DFT results

We ran HSE06 on r²SCAN geometries on an In atom (neighbours O at 2.11, 2.15, 2.18, 2.34 and 2.39 Å; H at 1.91 Å; nearest metal Ga at 2.99 Å; 1.91 Å from the defect) at an O vacancy holding one H (charge 0; as H on metal; the missing O was bonded to 2 In and 2 Zn; nearest metals Zn at 1.9 Å, In at 2.0 Å, In at 2.5 Å, Zn at 2.8 Å and In at 3.5 Å) in non-crystalline InGaZnO4 formed by cooling at 270 kelvin per picosecond (remark: a learned potential made the glass; this form is never the stable one in HSE06) and found that its integrated s spin density within the atom's PAW sphere is -0.001 electrons, its atomic p spin population (PAW sphere) is 0.000 electrons and its d contribution to the atomic spin moment inside the PAW sphere is 0.001 electrons.